First-principles data

Ge dangling bond with mixed back-bonding (two O, one Ge) near GeO₂-covered Ge(001), model 2, 1.1 Å into the amorphous GeO2 from interface 1, total charge 0, reaction: Ge• + H2 → Ge-H + H / r2SCAN + transition-state theory with a kT/h prefactor (remark: one path at one site in one model; not checked against measurements) / log10(kf/s⁻¹) with zero-point energy correction at 125 °C: -2.5 / log10(kf/s⁻¹) with zero-point energy correction at 400 °C: 4.0
O vacancy near the interface of HfO₂/SiO₂ on the (110) surface of Si, 0.3 Å into the amorphous SiO2 from interface 1, the upper (110) face of Si against SiO2, total charge 0, reaction: Si-Si + H2 → Si-H + H-Si / HSE06 + transition-state theory with a kT/h prefactor (remark: one path at one site in one model; not checked against measurements) / log10(kf/s⁻¹) with zero-point energy correction at 125 °C: -1.6 / log10(kf/s⁻¹) with zero-point energy correction at 400 °C: 4.6 / log10(k_reverse [s⁻¹]) at 125 °C, incl. ZPE: -16.2 / log10(k_reverse [s⁻¹]) at 400 °C, incl. ZPE: -4.1
oxygen vacancy (V_O) close to the interface between amorphous HfO₂ and amorphous In₃GaZn₂O₈, 5.1 Å into the amorphous HfO2 from interface 1, total charge +2, reaction: H in the O vacancy + H on a nearby anion → the vacancy + H2 / HISS + transition-state theory with a kT/h prefactor (remark: one path at one site in one model; the reactants have a lower arrangement; not checked against measurements) / log10(kf/s⁻¹) with zero-point energy correction at 125 °C: 6.2 / log10(kf/s⁻¹) with zero-point energy correction at 400 °C: 9.2
oxygen vacancy (V_O) close to the interface between amorphous Al₂O₃ and amorphous SiO₂, 0.6 Å into the amorphous Al2O3 from interface 1, total charge +1, reaction: H in the O vacancy → the vacancy + H on a nearby anion / HISS + transition-state theory with a kT/h prefactor (remark: one path at one site in one model; not checked against measurements) / log10(kf/s⁻¹) with zero-point energy correction at 125 °C: -14.2 / log10(kf/s⁻¹) with zero-point energy correction at 400 °C: -2.9 / log10(k_reverse [s⁻¹]) at 125 °C, incl. ZPE: 8.7 / log10(k_reverse [s⁻¹]) at 400 °C, incl. ZPE: 10.7
an O vacancy near the interface of Al2O3 on Si(001), 1.4 Å into the amorphous Al2O3 from interface 1, the upper (001) face of Si against Al2O3, total charge +1, reaction: H in the O vacancy → the vacancy + H on a nearby anion / HISS + transition-state theory with a kT/h prefactor (remark: one path at one site in one model; not checked against measurements) / log10(kf/s⁻¹) with zero-point energy correction at 125 °C: -21.4 / log10(kf/s⁻¹) with zero-point energy correction at 400 °C: -7.2
Si DB backed by three N atoms near the GaN(11̄00)/Si₃N₄ interface, 5.0 Å into the amorphous Si3N4 from interface 2, total charge 0, reaction: Si• + H2 → Si-H + H / r2SCAN + transition-state theory with a kT/h prefactor (remark: one path at one site in one model; the released atom ends up bonded, not free; an end point may not be fully relaxed; the bonds that change differ from those named; more than one step, with one saddle converged; not checked against measurements) / log10(kf/s⁻¹) with zero-point energy correction at 125 °C: 9.7 / log10(kf/s⁻¹) with zero-point energy correction at 400 °C: 11.3
O vacancy near the interface of SiO₂ on Si₀.₇₅Ge₀.₂₅(001) strained to Si, 2.0 Å into the amorphous SiO2 from interface 1, total charge 0, reaction: Si-Si + H2 → Si-H + H-Si / HISS + transition-state theory with a kT/h prefactor (remark: one path at one site in one model; may include a change elsewhere in the stack; the reactants have a lower arrangement; not checked against measurements) / log10(kf/s⁻¹) with zero-point energy correction at 125 °C: -11.0 / log10(kf/s⁻¹) with zero-point energy correction at 400 °C: -1.0
Si DB (back bonds: 2 Ge, 1 Si) near the HfO₂/SiO₂/Si₀.₇₅Ge₀.₂₅(001) interface (Si₀.₇₅Ge₀.₂₅ pseudomorphic to Si), 0.6 Å into the Si0.75Ge0.25 from interface 4, the lower (001) face of Si0.75Ge0.25 against SiO2, total charge 0, reaction: Si-H + H′2 → Si-H′ + HH′ / r2SCAN + transition-state theory with a kT/h prefactor (remark: one path at one site in one model; the same calculation in HSE06 missed its lab check) / log10(kf/s⁻¹) with zero-point energy correction at 125 °C: -20.1 / log10(kf/s⁻¹) with zero-point energy correction at 400 °C: -6.4 / log10(k_reverse [s⁻¹]) at 125 °C, incl. ZPE: -20.1 / log10(k_reverse [s⁻¹]) at 400 °C, incl. ZPE: -6.4
near-interface N-Si2 dangling bond in the Si₃N₄/Si(001) system, 1.6 Å into the amorphous Si3N4 from interface 1, total charge +1, reaction: N-H + H in a bond of the channel → bare N + H2 / HSE06 + transition-state theory with a kT/h prefactor (remark: one path at one site in one model; not checked against measurements) / log10(kf/s⁻¹) with zero-point energy correction at 125 °C: -18.4 / log10(kf/s⁻¹) with zero-point energy correction at 400 °C: -5.4
a regular Si-O bond near the interface of amorphous SiO2 on amorphous InGaZnO4, 0.4 Å into the amorphous InGaZnO4 from interface 1, total charge 0, reaction: Si-O + H2 → Si-H + H-O / r2SCAN + transition-state theory with a kT/h prefactor (remark: one path at one site in one model; not checked against measurements) / log10(kf/s⁻¹) with zero-point energy correction at 125 °C: -8.9 / log10(kf/s⁻¹) with zero-point energy correction at 400 °C: 0.2 / log10(k_reverse [s⁻¹]) at 125 °C, incl. ZPE: -8.5 / log10(k_reverse [s⁻¹]) at 400 °C, incl. ZPE: 0.5
oxygen vacancy (V_O) close to the interface between amorphous Al₂O₃ and amorphous InGaZn₄O₇, 1.3 Å into the amorphous Al2O3 from interface 2, total charge +1, reaction: H in the O vacancy → the vacancy + H on a nearby anion / HISS + transition-state theory with a kT/h prefactor (remark: one path at one site in one model; not checked against measurements) / log10(kf/s⁻¹) with zero-point energy correction at 125 °C: -12.1 / log10(kf/s⁻¹) with zero-point energy correction at 400 °C: -1.7
Si₂Ge≡Si• centre near the HfO₂/SiO₂/Si₀.₅Ge₀.₅(001) interface, Si₀.₅Ge₀.₅ pseudomorphically strained to Si, 0.6 Å into the Si0.5Ge0.5 from interface 4, the lower (001) face of Si0.5Ge0.5 against SiO2, total charge 0, reaction: Si• + H2 → Si-H + H / HISS + transition-state theory with a kT/h prefactor (remark: one path at one site in one model; the released atom ends up bonded, not free; more than one step, with one saddle converged; the same calculation in HSE06 missed its lab check) / log10(kf/s⁻¹) with zero-point energy correction at 125 °C: 1.3 / log10(kf/s⁻¹) with zero-point energy correction at 400 °C: 6.3